PBEsol+SOC run on NdCsS2 (P6_3/mmc, no. 194), -1.5% isotropic strain within the (0001) plane finished: highest spin moment of any atom = 2.861 μB, maximum magnitude of the site-projected orbital moment = 1.937 μB